According to LAK, PdPtGeSi (Pm) (remark: doubtful: it includes the strain energy of another functional's geometry) has a Pt2GeSi–Pd2GeSi mixing energy (Pmc21 endmembers as reference) of -15.74 meV per atom.